DFT results

According to r2SCAN with HSE06 band edges, As replacing Si (As_Si) in Ir3Si5 (P21/c) (Wyckoff site 4e at 0.45, 0.22, 0.31, growth conditions giving the lowest defect formation energy) has a formation energy for EF in the middle of the band gap of 0.85 eV.
At the r2SCAN level, a dilute W solute in L12 TiAl3 (Pm-3m) (remark: it replaces Al; with a chemical potential of -0.22 eV for the replaced atom) shows a solution energy referenced to the solute's elemental chemical potential of -0.05 eV.
According to r2SCAN, the random-alloy phase of Ga0.625Mo0.375N (P63mc) (remark: The cell didn't keep the structure that is given, since its atoms lie 0.29 Å (rms) from their sites, so its values are those of a distorted form) has a volume of 12 A^3/atom.
According to r2SCAN+U, the (010) surface of Fe7(PO4)6 (P-1) (ending in O (out of FeO3) over FeO2 (out of FeO3) and P) has a magnetic moment within the atomic spheres of the uppermost Fe atoms of 3.80 μB.